Simulation summary

1. CoNi₂Si₆ (Immm): PET-OMat-S (machine-learned potential) volume 13.0 Å³ per atom
2. FePtPdNi (Pmmm): GGA-PBEsol lattice parameter along the a axis 3.620 Å, unit-cell parameter b 3.787 Å, cell length c 3.807 Å